Computed values

crystal; symmetry; functional; remark; energy of formation [eV/atom]
Ru2PtNi; P4mm; SCAN; -; 0.00
Sc2RuP; Amm2; DFT (PBEsol); -; -0.95
CsCuSe; Cmcm; r2SCAN meta-GGA; -; -0.80
CsRbNa2Se2; P4mm; HSE06 hybrid DFT; doubtful: it includes the strain energy of another functional's geometry; -1.20
In2Al2As3Sb; Pmm2; DFT (PBEsol); -; -0.23
RbLiPtF6; P312; r2SCAN+SOC; -; -2.36
Hg3ZnSe2Te2; R3m; r2SCAN+D4; -; -0.28
Y3Tl3S3TeSe2; Cm; DFT (PBEsol); -; -1.38
Cd4S3Te; Cm; r2SCAN meta-GGA; -; -0.73
PGaO2S; P4mm; SevenNet-l3i5+D3(BJ) (machine-learned potential); -; -0.83
BaAu2P2; I4/mmm; HSE06 hybrid DFT; doubtful: it includes the strain energy of another functional's geometry; -0.47
Al5P3O3; Pmm2; r2SCAN meta-GGA; -; -1.64
Zr2Ge; P4/nmm; rev-vdW-DF2; -; -0.70
Cd4SnSe5; I4/mmm; r2SCAN+SOC; -; -0.60
Na2MgZrS4; P2/m; WC; doubtful: it includes the strain energy of another functional's geometry; -1.49
SrCaPt2Ga2; P-3m1; vdW-DF; doubtful: it includes the strain energy of another functional's geometry; -0.93